otherwise H-covered Si(110), band of the Si-C stretch of CH3 bonded to Si (mixed with the wag of SiH2 bonded to C and Si; one mode per cell) at the reacting site before the step SiH2CH3* → SiH* + CH4(g) (at two bonded surface atoms (Si-SiH2CH3 and Si-H)), 1.3 nm² cell; DFT-PBEsol (remark: not checked against measurements; rough, from few k-points); IR band intensity per simulation cell (sum over both field directions parallel to the surface): 0.2 km/mol
clean Si0.5Ge0.5(001)-2×1, band of the Si-H stretch of SiH bonded to two Cl and Si (one mode per cell) at the reacting site after the step SiH2Cl2(g) → SiHCl2* + H* (at the two atoms of one dimer (bare Si and bare Si)), 2.5 nm² cell; DFT-PBEsol (remark: not checked against measurements; the product may have lower forms; rough, from few k-points); IR band intensity per simulation cell (sum over both field directions parallel to the surface): 140 km/mol
amorphous SiO$_{2}$ surface with 4.1 OH groups per nm², band of the Hf-N stretch of N bonded to two C and Hf (mixed with the rock of CH3 bonded to C; skeletal bend at N bonded to two C and Hf; the higher in wavenumber of 2 such; one mode per cell) at the reacting site before the step O-H* + O-Hf(NEtMe)3* → (O)2Hf(NEtMe)2* + HNEtMe (earlier: Hf(NEtMe)4 binds at O-H and loses NEtMe as HNEtMe), 1.5 nm² cell; DFT-PBEsol (remark: not checked against measurements; one small patch, and a learned potential made the glass; rough, from few k-points); IR band intensity per simulation cell (sum over both field directions parallel to the surface): 4.3 km/mol
hydroxylated (0001) surface of α-Al$_{2}$O$_{3}$ at a bridging OH coverage of 15.3 nm⁻², band of the C-C stretch of CH bonded to two C (mixed with the antisymmetric deformation of CH3 bonded to C; the lower in wavenumber of 2 such; one mode per cell) at the reacting site after the step O-H* + Hf(MeCp)2Me(OMe) → O-Hf(MeCp)2(OMe)* + CH4, 1.4 nm² cell; rev-vdW-DF2 (remark: not checked against measurements; the product may have lower forms); IR band intensity per simulation cell (electric field along the surface normal): 0.0 km/mol
clean (0001) surface of ruthenium, band of the skeletal bend at B bonded to two F and Ru (mixed with the skeletal bend at Ru bonded to B and 9 Ru; the lower in wavenumber of 2 such; one mode per cell) at the reacting site before the step F* + BF2* → BF3 (earlier: BF3 dissociates at its bond to F), 1.0 nm² cell; r²SCAN+rVV10 (remark: not checked against measurements); IR band intensity per simulation cell (electric field along the surface normal): 0.0 km/mol
hydroxylated (111) facet of bixbyite-structured In$_{2}$O$_{3}$ with 3.4 bridged OH groups/nm², band of the skeletal bend at Si bonded to three C and O (mixed with the skeletal bend at In bonded to six O; antisymmetric In-O stretch of O bonded to two In and Si; the higher in wavenumber of 2 such; one mode per cell) at the reacting site after the step O-H* + SiMe3(NMe2) → O-SiMe3* + HNMe2, 1.8 nm² cell; DFT-PBEsol (remark: not checked against measurements; the product may have lower forms; less sure, as it couples to atoms that were held; rough, from few k-points); IR band intensity per simulation cell (sum over both field directions parallel to the surface): 150 km/mol
NH$_{2}$/H-terminated AlN(10-10) (one NH$_{2}$ on each surface Al, one H on each surface N), band of the Al-N stretch of NH2 bonded to Al (mixed with the motion of the slab's own bonds; one mode per cell) at the reacting site after the step N-H* + HfCl4 → N-HfCl3* + HCl, 0.9 nm² cell; r²SCAN+rVV10 (remark: not checked against measurements; noisy force constants; the product may have lower forms); IR band intensity per simulation cell (electric field along the surface normal): 21 km/mol
β-Si$_{3}$N$_{4}$(0001) with surface densities of 6.0 nm⁻² for NH$_{2}$ and 6.0 nm⁻² for NH, band of the antisymmetric Si-N stretch of N bonded to Hf and two Si (one mode per cell) at the reacting site before the step N-HfCl3* + NH3 → N-HfCl2(NH2)* + HCl (earlier: HfCl4 binds at N-H and loses Cl as HCl), 1.5 nm² cell; DFT-PBEsol (remark: not checked against measurements); IR band intensity per simulation cell (electric field along the surface normal): 54 km/mol